{"formula": "zinc-blende SiGe", "sg": "F-43m", "case": "interstitial Co, an ordered alloy, in its lowest form at each charge", "xc": "DD-r2SCAN", "remark": "the spin is unsure; not checked against measurements", "principal value of the isotropic elastic dipole tensor, P, for q = 0 (positive = expansive) [eV]": 2.6}
{"formula": "diamond cubic Si", "case": "Co interstitial, in the most stable geometry along its diffusion pathway", "xc": "r²SCAN", "remark": "a rival form or path lies close; this method missed its lab check", "principal value of the isotropic elastic dipole tensor, P, for q = 0 (positive = expansive) [eV]": -0.5}
{"formula": "ZB InP", "case": "Ge interstitial, in the most stable geometry along its diffusion pathway", "xc": "r²SCAN", "remark": "this method missed its lab check", "one third of the trace of the isotropic elastic dipole tensor, Tr(P)/3, in the +2 charge state with the Fermi energy at the valence-band edge (positive if the defect expands the lattice) [eV]": 10.6}
{"formula": "alpha-Al", "case": "substitutional Au dopant", "xc": "GGA-PBEsol", "remark": "this method missed its lab check", "diagonal component of the isotropic elastic dipole tensor, P_11 = P_22 = P_33 (positive for lattice expansion) [eV]": -0.5}
{"formula": "B2 NiAl", "case": "substitutional Re impurity at the Al site", "xc": "RPBE", "remark": "not checked against measurements", "diagonal component of the isotropic elastic dipole tensor, P_11 = P_22 = P_33 (positive for lattice expansion) [eV]": 2.8}
{"formula": "zinc-blende ZnS", "sg": "F-43m", "case": "substitutional Al impurity at the Zn site, ground-state configuration in each charge state", "xc": "r²SCAN", "remark": "not checked against measurements", "one third of the trace of the isotropic elastic dipole tensor, Tr(P)/3, in the +1 charge state with the Fermi energy at the valence-band edge (positive if the defect expands the lattice) [eV]": 1.5}
{"formula": "B2 RuAl", "case": "substitutional Re impurity at the Al site", "xc": "RPBE", "remark": "not checked against measurements", "diagonal component of the isotropic elastic dipole tensor, P_11 = P_22 = P_33 (positive for lattice expansion) [eV]": 2.5}
{"formula": "diamond-cubic Ge", "sg": "Fd-3m", "case": "substitutional B dopant, ground-state configuration in each charge state", "xc": "HSE", "one third of the trace of the isotropic elastic dipole tensor, Tr(P)/3, in the -1 charge state with the Fermi energy at the valence-band edge (positive if the defect expands the lattice) [eV]": -10.3}
{"formula": "C", "sg": "Fd-3m", "case": "substitutional vanadium dopant, ground-state configuration in each charge state", "xc": "HSE", "one third of the trace of the isotropic elastic dipole tensor, Tr(P)/3, in the -1 charge state with the Fermi energy at the valence-band edge (positive if the defect expands the lattice) [eV]": 33.1}
{"formula": "rock-salt TiN", "sg": "Fm-3m", "case": "H on N's site", "xc": "r²SCAN", "remark": "not checked against measurements", "diagonal component of the isotropic elastic dipole tensor, P_11 = P_22 = P_33 (positive for lattice expansion) [eV]": -0.8}
{"formula": "4H-SiC", "sg": "P63mc", "case": "interstitial Ni, in its lowest form at each charge", "xc": "r²SCAN", "remark": "not checked against measurements", "principal value of the isotropic elastic dipole tensor, P, for q = 0 (positive = expansive) [eV]": 12.1}
{"formula": "rock-salt TiC", "case": "substitutional Cd impurity at the Ti site", "xc": "RPBE", "remark": "not checked against measurements", "diagonal component of the isotropic elastic dipole tensor, P_11 = P_22 = P_33 (positive for lattice expansion) [eV]": 11.3}